First-principles data

At the r²SCAN level, hexagonal La₃FeGaS₇ (P6₃) shows a conduction-band effective mass of 6.90 m_e.